When AlGa2P3 (space group I-4m2) is calculated with DFT-r2SCAN (remark: doubtful), the electron effective mass is 0.36 m_e.

When monoclinic MgZnSi₂N₄ (space group P2₁) (-0.75% biaxial strain in the (001) plane) is calculated with DFT-PBEsol, the electron effective mass is 0.36 m_e.

We ran PW91 on CuSn3O4 (space group Fmm2) (remark: doubtful) and found that its electron effective mass is 0.90 m_e.

We ran DFT-PBEsol on a two-dimensional (2D) nanosheet of Sn₆MgZnO₈ (+1% biaxial strain in its plane) and found that its electron effective mass is 0.51 m_e.